With PBEsol on HSE06 geometries, we obtain for the Va_{O}–Ca_{Y} center in cubic yttrium sesquioxide (Ia3̄) (charge 0, spin 1/2, on the Y site with 6 O at a mean 2.28 Å, about C1 symmetry, nucleus: Y with 5 O at 2.20 to 2.31 Å, 4.24 Å from the atom with the most spin) (remark: the isotropic part lacks core polarization) an isotropic HFCC of ⁸⁹Y of -74.9 MHz and an anisotropic ⁸⁹Y hyperfine parameter b (A∥ = a + 2b) of -4.44 MHz.